monoclinic InGaAl₃B₃N₈ in Pm, no. 6 by DFT-PBEsol -> mean distance from Ga to its 4 nearest neighbours 1.959 Å, mean distance from In to its 4 nearest neighbours 2.076 Å
monoclinic In₄Ga₄S₃Se₅ in Pm, no. 6 by PBE+D3(BJ) -> mean distance from Ga to its 4 nearest neighbours 2.485 Å
monoclinic BeGa₂O₄ in P2₁/m, no. 11 by DFT-PBE -> mean distance from Ga to its 4 nearest neighbours 1.860 Å
monoclinic In₂Al₂GaAs₄Sb in Cm, no. 8 by DFT-r2SCAN -> mean distance from Ga to its 4 nearest neighbours 2.492 Å, mean distance from Al to its 4 nearest neighbours 2.535 Å
monoclinic AlGa₅PAs₂Sb₃ in Pm, no. 6 by DFT-PBE -> mean distance from Ga to its 4 nearest neighbours 2.569 Å, mean distance from Al to its 4 nearest neighbours 2.622 Å
monoclinic In₃Ga₂AlN₆ in Cm, no. 8 by DFT-r2SCAN -> mean distance from Ga to its 4 nearest neighbours 1.969 Å, mean distance from In to its 4 nearest neighbours 2.161 Å
monoclinic In₂GaB₂AlAs₆ in Cm, no. 8 by DFT-PBEsol -> mean distance from Ga to its 4 nearest neighbours 2.474 Å, mean distance from B to its 4 nearest neighbours 2.150 Å
monoclinic In₃Ga₃Al₂N₈ in Pm, no. 6 by DFT-PBE -> mean distance from Ga to its 4 nearest neighbours 1.988 Å, mean distance from In to its 4 nearest neighbours 2.156 Å
InGa3AlPAs4 in Cm by DFT-r2SCAN -> mean distance from Ga to its 4 nearest neighbours 2.446 Å, mean distance from In to its 4 nearest neighbours 2.605 Å
monoclinic BaSrAl₄Ga₄ in C2/m, no. 12 by DFT-PBE -> mean distance from Ga to its 4 nearest neighbours 2.668 Å, mean distance from Al to its 4 nearest neighbours 2.685 Å
monoclinic In₂GaAlN₄ in Cm, no. 8 by DFT-PBE -> mean distance from Ga to its 4 nearest neighbours 2.002 Å, mean distance from In to its 4 nearest neighbours 2.152 Å
monoclinic Ga₆AsSb₅ in Cm, no. 8 by DFT-r2SCAN -> mean distance from Ga to its 4 nearest neighbours 2.624 Å